amorphous Ga$_2$O$_3$, O atom (neighbours Ga at 1.80 Å (which has 4 O), Ga at 1.89 Å (6 O), Ga at 2.14 Å (6 O)), undefected host, quenched structure no. 4, broadening width 1 eV, energies corrected to reproduce the experimental peak in ZnO by r2SCAN with a full core hole (remark: not checked against measurements; a learned potential made the glass) -> maximum cross-section σ$_{max}$ of the 1st of 2 O K-edge absorption peaks 1.26 Mb, σ$_{peak}$ (O K-edge, 2nd of 2 peaks) 0.98 Mb
amorphous indium gallium oxide with an atomic In:Ga ratio of 1:1, O atom (neighbours Ga at 2.11 Å (which has 5 O), In at 2.11 Å (6 O), In at 2.22 Å (5 O), In at 2.28 Å (7 O)), undefected host, quenched structure no. 4, broadening width 1 eV, energies corrected to reproduce the experimental peak in ZnO by LAK with a full core hole on r2SCAN geometries (remark: not checked against measurements; a learned potential made the glass) -> maximum cross-section σ$_{max}$ of the 1st of 2 O K-edge absorption peaks 1.17 Mb, σ$_{peak}$ (O K-edge, 2nd of 2 peaks) 0.97 Mb
amorphous indium gallium zinc oxide with an atomic ratio of In:Ga:Zn = 5:1:3, O atom (neighbours Ga at 1.84 Å (which has 4 O), Zn at 1.94 Å (4 O), In at 2.08 Å (5 O); 3.46 Å from the defect) at an O vacancy (charge +2; the missing O was bonded to 3 In and 1 Zn; nearest metals Zn at 2.1 Å, In at 2.5 Å, In at 2.8 Å, In at 2.9 Å and Zn at 3.2 Å), 1 eV broadening, energies calibrated against the measured ZnO peak by r2SCAN with a full core hole (remark: not checked against measurements; a learned potential made the glass; includes a lasting rearrangement of the glass) -> maximum cross-section σ$_{max}$ of the 1st of 2 O K-edge absorption peaks 1.17 Mb, σ$_{peak}$ (O K-edge, 2nd of 2 peaks) 0.37 Mb
amorphous indium gallium zinc oxide with an atomic ratio of In:Ga:Zn = 3:1:2, O atom (neighbours Zn at 1.86 Å (which has 3 O), In at 2.17 Å (5 O), In at 2.21 Å (5 O), Zn at 2.35 Å (5 O)), undefected host, quenched structure no. 3, broadening width 1 eV, energies corrected to reproduce the experimental peak in ZnO by r2SCAN with half a core hole (remark: not checked against measurements; a learned potential made the glass) -> maximum cross-section σ$_{max}$ of the 1st of 2 O K-edge absorption peaks 1.16 Mb, σ$_{peak}$ (O K-edge, 2nd of 2 peaks) 0.90 Mb
amorphous In-Ga-Zn oxide (In:Ga:Zn = 1:1:2), O atom (neighbours Ga at 1.87 Å (which has 4 O), Zn at 2.01 Å (4 O), Ga at 2.15 Å (5 O), In at 2.22 Å (5 O)), defect-free, quenched sample 3, 1 eV broadening, energy scale calibrated to ZnO's measured peak by r2SCAN with half a core hole (remark: not checked against measurements; a learned potential made the glass) -> maximum cross-section σ$_{max}$ of the 1st of 3 O K-edge absorption peaks 0.89 Mb, σ$_{peak}$ (O K-edge, 2nd of 3 peaks) 1.06 Mb, O K-edge XANES peak cross-section (peak 3 of 3) 1.23 Mb
amorphous indium gallium zinc oxide with an atomic ratio of In:Ga:Zn = 4:2:3, O atom (neighbours Ga at 1.81 Å (which has 4 O), Ga at 1.87 Å (4 O), Ga at 1.91 Å (4 O); 2.42 Å from the defect) at an O vacancy (charge +2; the missing O was bonded to 2 In and 2 Ga; nearest metals Ga at 2.3 Å, In at 2.3 Å, Ga at 2.6 Å, In at 2.6 Å and In at 3.4 Å), 1 eV broadening, energies calibrated against the measured ZnO peak by r2SCAN with a full core hole (remark: not checked against measurements; a learned potential made the glass) -> maximum cross-section σ$_{max}$ of the 1st of 3 O K-edge absorption peaks 1.32 Mb, σ$_{peak}$ (O K-edge, 2nd of 3 peaks) 1.10 Mb, O K-edge XANES peak cross-section (peak 3 of 3) 0.35 Mb
amorphous indium gallium zinc oxide with an atomic ratio of In:Ga:Zn = 1:3:2, O atom (neighbours Ga at 1.85 Å (which has 4 O), In at 2.14 Å (4 O), Zn at 2.14 Å (4 O), Zn at 2.16 Å (5 O); 2.4 Å from the defect) at an O vacancy (charge +2; the missing O was bonded to 1 In, 1 Ga and 2 Zn; nearest metals In at 2.4 Å, Zn at 2.5 Å, Zn at 2.8 Å, Ga at 3.0 Å and Ga at 3.3 Å), 1 eV broadening, energies calibrated against the measured ZnO peak by r2SCAN with a full core hole (remark: not checked against measurements; a learned potential made the glass) -> maximum cross-section σ$_{max}$ of the 1st of 4 O K-edge absorption peaks 1.33 Mb, σ$_{peak}$ (O K-edge, 2nd of 4 peaks) 0.98 Mb, O K-edge XANES peak cross-section (peak 3 of 4) 0.45 Mb, O K-edge XAS intensity at the top of peak 4 of 4 (as a cross section) 0.36 Mb
reduced-density amorphous InGaZnO$_4$ (ρ = 5.24 g cm⁻³), O atom (neighbours Zn at 1.95 Å (which has 4 O), In at 2.05 Å (5 O), In at 2.07 Å (5 O)), undefected host, quenched structure no. 1, broadening width 1 eV, energies corrected to reproduce the experimental peak in ZnO by r2SCAN with a full core hole (remark: not checked against measurements; a learned potential made the glass) -> maximum cross-section σ$_{max}$ of the 1st of 3 O K-edge absorption peaks 0.99 Mb, σ$_{peak}$ (O K-edge, 2nd of 3 peaks) 0.75 Mb, O K-edge XANES peak cross-section (peak 3 of 3) 0.73 Mb
amorphous indium gallium zinc oxide with an atomic ratio of In:Ga:Zn = 1:1:4, O atom (neighbours Ga at 1.84 Å (which has 4 O), Zn at 1.99 Å (4 O), Zn at 2.02 Å (4 O)), undefected host, quenched structure no. 1, broadening width 1 eV, energies corrected to reproduce the experimental peak in ZnO by LAK with a full core hole on r2SCAN geometries (remark: not checked against measurements; a learned potential made the glass) -> maximum cross-section σ$_{max}$ of the 1st of 4 O K-edge absorption peaks 0.98 Mb, σ$_{peak}$ (O K-edge, 2nd of 4 peaks) 0.72 Mb, O K-edge XANES peak cross-section (peak 3 of 4) 0.68 Mb, O K-edge XAS intensity at the top of peak 4 of 4 (as a cross section) 0.48 Mb
amorphous indium gallium oxide with an atomic In:Ga ratio of 3:1, O atom (neighbours Ga at 1.89 Å (which has 5 O), In at 2.16 Å (5 O), In at 2.22 Å (6 O), In at 2.25 Å (5 O); 3.89 Å from the defect) at an O vacancy (charge +2; the missing O was bonded to 1 In and 2 Ga; nearest metals Ga at 2.1 Å, In at 2.3 Å, Ga at 2.8 Å, In at 3.4 Å and Ga at 3.4 Å), 1 eV broadening, energies calibrated against the measured ZnO peak by r2SCAN with half a core hole (remark: not checked against measurements; a learned potential made the glass; includes a lasting rearrangement of the glass) -> maximum cross-section σ$_{max}$ of the 1st of 4 O K-edge absorption peaks 0.98 Mb, σ$_{peak}$ (O K-edge, 2nd of 4 peaks) 0.98 Mb, O K-edge XANES peak cross-section (peak 3 of 4) 0.97 Mb, O K-edge XAS intensity at the top of peak 4 of 4 (as a cross section) 0.84 Mb
amorphous indium gallium zinc oxide with an atomic ratio of In:Ga:Zn = 2:1:2, O atom (neighbours Zn at 1.93 Å (which has 4 O), In at 2.09 Å (5 O), In at 2.14 Å (6 O); 2.01 Å from the defect) at an O vacancy (charge +2; the missing O was bonded to 2 In and 2 Zn; nearest metals Zn at 1.8 Å, In at 2.3 Å, Zn at 2.9 Å, In at 2.9 Å and Zn at 3.2 Å), 1 eV broadening, energies calibrated against the measured ZnO peak by r2SCAN with half a core hole (remark: not checked against measurements; a learned potential made the glass) -> maximum cross-section σ$_{max}$ of the 1st of 6 O K-edge absorption peaks 0.86 Mb, σ$_{peak}$ (O K-edge, 2nd of 6 peaks) 0.83 Mb, O K-edge XANES peak cross-section (peak 3 of 6) 0.80 Mb, O K-edge XAS intensity at the top of peak 4 of 6 (as a cross section) 0.77 Mb, O K-edge XAS intensity at the top of peak 5 of 6 (as a cross section) 0.60 Mb, O K-edge XAS intensity at the top of peak 6 of 6 (as a cross section) 0.44 Mb
amorphous indium gallium zinc oxide with an atomic ratio of In:Ga:Zn = 4:1:1, O atom (neighbours Zn at 2.05 Å (which has 4 O), Ga at 2.05 Å (5 O), In at 2.17 Å (5 O), In at 2.23 Å (5 O)), undefected host, quenched structure no. 4, broadening width 1 eV, energies corrected to reproduce the experimental peak in ZnO by r2SCAN with half a core hole (remark: not checked against measurements; a learned potential made the glass) -> maximum cross-section σ$_{max}$ of the 1st of 3 O K-edge absorption peaks 1.06 Mb, σ$_{peak}$ (O K-edge, 2nd of 3 peaks) 0.86 Mb, O K-edge XANES peak cross-section (peak 3 of 3) 0.75 Mb
amorphous In-Ga-Zn oxide (In:Ga:Zn = 1:2:1), O atom (neighbours Ga at 1.89 Å (which has 5 O), In at 2.10 Å (5 O), In at 2.18 Å (6 O)), defect-free, quenched sample 2, 1 eV broadening, energy scale calibrated to ZnO's measured peak by r2SCAN with a full core hole (remark: not checked against measurements; a learned potential made the glass) -> maximum cross-section σ$_{max}$ of the 1st of 3 O K-edge absorption peaks 1.22 Mb, σ$_{peak}$ (O K-edge, 2nd of 3 peaks) 0.68 Mb, O K-edge XANES peak cross-section (peak 3 of 3) 0.58 Mb
amorphous indium gallium zinc oxide with an atomic ratio of In:Ga:Zn = 1:3:6, O atom (neighbours Ga at 1.84 Å (which has 4 O), Zn at 1.89 Å (3 O), In at 2.06 Å (5 O); 2.56 Å from the defect) at an O vacancy (charge +2; the missing O was bonded to 1 In and 3 Zn; nearest metals Zn at 2.2 Å, In at 2.4 Å, Zn at 2.8 Å, Ga at 3.0 Å and Zn at 3.0 Å), 1 eV broadening, energies calibrated against the measured ZnO peak by r2SCAN with half a core hole (remark: not checked against measurements; a learned potential made the glass) -> maximum cross-section σ$_{max}$ of the 1st of 4 O K-edge absorption peaks 1.02 Mb, σ$_{peak}$ (O K-edge, 2nd of 4 peaks) 1.12 Mb, O K-edge XANES peak cross-section (peak 3 of 4) 0.72 Mb, O K-edge XAS intensity at the top of peak 4 of 4 (as a cross section) 0.63 Mb
amorphous In-Zn oxide (In:Zn = 1:1), O atom (neighbours Zn at 1.92 Å (which has 4 O), Zn at 2.09 Å (4 O), In at 2.25 Å (6 O), In at 2.36 Å (6 O)), defect-free, quenched sample 1, 1 eV broadening, energy scale calibrated to ZnO's measured peak by LAK with a full core hole on r2SCAN geometries (remark: not checked against measurements; a learned potential made the glass) -> maximum cross-section σ$_{max}$ of the 1st of 3 O K-edge absorption peaks 1.04 Mb, σ$_{peak}$ (O K-edge, 2nd of 3 peaks) 0.72 Mb, O K-edge XANES peak cross-section (peak 3 of 3) 0.38 Mb
amorphous indium gallium zinc oxide with an atomic ratio of In:Ga:Zn = 10:1:1, O atom (neighbours Zn at 1.98 Å (which has 4 O), Zn at 1.99 Å (5 O), In at 2.13 Å (5 O), In at 2.14 Å (5 O)), undefected host, quenched structure no. 4, broadening width 1 eV, energies corrected to reproduce the experimental peak in ZnO by r2SCAN with half a core hole (remark: not checked against measurements; a learned potential made the glass) -> maximum cross-section σ$_{max}$ of the 1st of 4 O K-edge absorption peaks 1.16 Mb, σ$_{peak}$ (O K-edge, 2nd of 4 peaks) 0.67 Mb, O K-edge XANES peak cross-section (peak 3 of 4) 0.57 Mb, O K-edge XAS intensity at the top of peak 4 of 4 (as a cross section) 0.74 Mb
amorphous indium zinc oxide with an atomic In:Zn ratio of 1:3, O atom (neighbours Zn at 1.88 Å (which has 4 O), Zn at 2.02 Å (5 O), Zn at 2.06 Å (4 O), In at 2.32 Å (4 O); 3.4 Å from the defect) at an O vacancy (charge 0; the missing O was bonded to 1 In and 3 Zn; nearest metals Zn at 1.7 Å, In at 1.9 Å, Zn at 1.9 Å, Zn at 2.2 Å and Zn at 3.0 Å), 1 eV broadening, energies calibrated against the measured ZnO peak by r2SCAN with a full core hole (remark: not checked against measurements; a learned potential made the glass; it may ionize in a larger cell) -> maximum cross-section σ$_{max}$ of the 1st of 4 O K-edge absorption peaks 0.79 Mb, σ$_{peak}$ (O K-edge, 2nd of 4 peaks) 0.81 Mb, O K-edge XANES peak cross-section (peak 3 of 4) 0.63 Mb, O K-edge XAS intensity at the top of peak 4 of 4 (as a cross section) 0.62 Mb
amorphous indium gallium zinc oxide with an atomic ratio of In:Ga:Zn = 2:1:1, O atom (neighbours Ga at 1.85 Å (which has 4 O), Zn at 1.87 Å (3 O), Zn at 2.00 Å (5 O)), undefected host, quenched structure no. 2, broadening width 1 eV, energies corrected to reproduce the experimental peak in ZnO by r2SCAN with half a core hole (remark: not checked against measurements; a learned potential made the glass) -> maximum cross-section σ$_{max}$ of the 1st of 4 O K-edge absorption peaks 0.78 Mb, σ$_{peak}$ (O K-edge, 2nd of 4 peaks) 0.97 Mb, O K-edge XANES peak cross-section (peak 3 of 4) 1.01 Mb, O K-edge XAS intensity at the top of peak 4 of 4 (as a cross section) 0.78 Mb
amorphous indium gallium zinc oxide with an atomic ratio of In:Ga:Zn = 5:1:6, O atom (neighbours Ga at 1.91 Å (which has 5 O), Zn at 1.94 Å (4 O), In at 2.08 Å (5 O)), undefected host, quenched structure no. 2, broadening width 1 eV, energies corrected to reproduce the experimental peak in ZnO by LAK with a full core hole on r2SCAN geometries (remark: not checked against measurements; a learned potential made the glass) -> maximum cross-section σ$_{max}$ of the 1st of 3 O K-edge absorption peaks 0.85 Mb, σ$_{peak}$ (O K-edge, 2nd of 3 peaks) 0.78 Mb, O K-edge XANES peak cross-section (peak 3 of 3) 0.36 Mb
amorphous indium gallium zinc oxide with an atomic ratio of In:Ga:Zn = 3:1:1, O atom (neighbours Zn at 1.92 Å (which has 4 O), Zn at 1.97 Å (5 O), Zn at 1.98 Å (5 O), In at 2.13 Å (6 O)), quenched sample #3, defects: none, rearranged to lower energy, broadening: 1 eV, energy calibration: measured ZnO peak by LAK with a full core hole on r2SCAN geometries (remark: not checked against measurements; a learned potential made the glass) -> maximum cross-section σ$_{max}$ of the 1st of 2 O K-edge absorption peaks 1.31 Mb, σ$_{peak}$ (O K-edge, 2nd of 2 peaks) 0.66 Mb